Calculated properties

When (cyclopentadienyl)trimethoxohafnium adsorbed on a full inhibitor layer of acetic acid (bound by AcOH + OH* → C2H3O2* + H2O; 3.4 per nm²), less one molecule per cell, on amorphous SiO2 with 4.1 OH per nm² (1.45 nm² cell, gas at 10 Pa) is calculated with transition-state theory on optB88-vdW//r²SCAN+rVV10 (remark: not checked against measurements; one patch of a glass that a learned potential made; the slab has a lower form; with estimated vibrations), the log10 of the equilibrium fractional coverage by the intact molecule, ignoring reactions (250 °C) is -5.9.